Simulation summary

2×1-reconstructed Si(001), otherwise Cl-terminated, reaction Ga(C2H5)3(g) → Ga(C2H5)2* + C2H5* (dissociative adsorption) at the two atoms of one dimer (bare Si and bare Si), 2.36 nm² cell by r2SCAN+rVV10 -> new Ga-Si bond length in the product 2.47 Å, new C-Si bond length in the product 1.89 Å